Calculated properties

crystal & space group & system & functional & result \\
\hline
O1-nickel dioxide & - & Ir incorporated on the Ni sublattice, 1 in every 9 substituted & TASK & total magnetic moment per cell 1 μB; maximum atom-resolved spin moment 0.641 μB \\
Ga4Al2N3P3 & P2, #3 & neutral missing N atom (next to 2 Al and 2 Ga), vs. pure elements, 24 atoms/cell & SOGGA & defect formation enthalpy ΔHf 2.41 eV \\
ScHf3N2 & P-3m1, #164 & neutral interstitial O, supercell of 36 atoms & vdW-DF2 & average DOS within approximately ±0.4 eV of the Fermi level 0.651 states/eV per atom \\
NbWAl6(010) surface & C2/m, #12 & film 3.9 angstroms in thickness & DFT (r2SCAN) & surface energy per unit area 2.06 J/m^2 \\